At the r2SCAN molecular dynamics level, one impact of a neutral 4 eV Xe atom on clean Pt(111) (45° off-normal incidence, aimed along a line 0.88 Å from one top-layer Pt atom and 1.29 Å from another, substrate temperature 0 K, at the instant of maximum force on the projectile) (remark: one trajectory, not a mean) shows a projectile force F_proj of 7.1 eV/Å, a d(projectile–nearest Pt) of 2.29 Å, a projectile position along the inward surface normal, with the highest host atom as zero of -1.99 Å and a projectile's kinetic energy of 1.65 eV.
At the r2SCAN molecular dynamics level, one impact of a neutral 8 eV He atom on bare W(100) (incident along the normal, on a line that passes 1.36 Å from W at the top and 1.23 Å from W 1.5 Å below the top, slab at 0 K, at the moment of the greatest force on the projectile) (remark: one trajectory, not a mean) shows a projectile force F_proj of 11.9 eV/Å, a d(projectile–nearest W) of 1.43 Å, a projectile position along the inward surface normal, with the highest host atom as zero of 0.14 Å and a projectile's kinetic energy of 1.07 eV.
According to r2SCAN molecular dynamics, one impact of a neutral 30 eV Ar atom on graphite(0001) (incident along the normal, on a line that passes 0.08 Å from C at the top and 1.36 Å from C at the top, slab at 0 K, at the moment of the greatest force on the projectile) (remark: one trajectory, not a mean) has a projectile force F_proj of 26.5 eV/Å, a d(projectile–nearest C) of 1.45 Å, a projectile position along the inward surface normal, with the highest host atom as zero of -1.11 Å and a projectile's kinetic energy of 9.38 eV.
At the r2SCAN molecular dynamics level, one impact of a neutral 25 eV Ar atom on Si(100)-(2×1):Cl with one Cl per dimer Si atom (incident along the normal, on a line that passes 0.51 Å from Cl 1.9 Å above the top and 0.27 Å from Si at the top, slab at 0 K, at the moment of the greatest force on the projectile) (remark: one trajectory, not a mean) shows a projectile force F_proj of 31.9 eV/Å, a d(projectile–nearest Cl) of 1.64 Å, a projectile position along the inward surface normal, with the highest host atom as zero of -3.25 Å and a projectile's kinetic energy of 8.49 eV.
At the r2SCAN molecular dynamics level, one impact of a neutral 25 eV He atom on bare (-111)-oriented monoclinic HfO₂ surface (incident along the normal, aimed at a point 0.1 Å from the highest Hf atom, on a line that passes 1.69 Å from O at the top and 0.10 Å from Hf 0.9 Å below the top, slab at 0 K, at the moment of the greatest force on the projectile) (remark: one trajectory, not a mean) shows a projectile force F_proj of 102.9 eV/Å, a d(projectile–nearest Hf) of 1.01 Å, a projectile position along the inward surface normal, with the highest host atom as zero of -0.10 Å and a projectile's kinetic energy of 0.15 eV.
At the r2SCAN molecular dynamics level, one impact of a neutral 25 eV Ar atom on clean Cu(111) (incident along the normal, on a line that passes 1.39 Å from Cu at the top and 1.43 Å from Cu at the top, slab at 0 K, at the moment of the greatest force on the projectile) (remark: one trajectory, not a mean) shows a projectile force F_proj of 24.1 eV/Å, a d(projectile–nearest Cu) of 1.66 Å, a projectile position along the inward surface normal, with the highest host atom as zero of -0.76 Å and a projectile's kinetic energy of 9.96 eV.